Simulation summary

| compound | case | functional | remark | e²qQ/h for ¹⁷O [MHz] |
|---|---|---|---|---|
| monoclinic hafnium oxide | complex of substitutional magnesium on the hafnium site and substitutional sulfur on the oxygen site, charge +1, spin 1/2, on the O site with 3 Hf at a mean 2.08 Å, about C1 symmetry, nucleus: O with 3 Hf at 2.10 to 2.18 Å and 1 Mg at 2.13 Å, 2.92 Å from the atom with the most spin | PBEsol on HSE06 geometries | this charge is never the stable one; the sign means little, as η is near 1 | 1.01 |